Computed values

optB88-vdW predicts that Cr$_3$ReFe$_2$Al$_2$ (space group Fmmm) (remark: doubtful: it includes the strain energy of another functional's geometry) has an E$_f$ of -0.03 eV atom⁻¹.
r2SCAN meta-GGA gives MgCd2Zn5Se8 (space group P3m1) an E$_f$ of -0.88 eV atom⁻¹.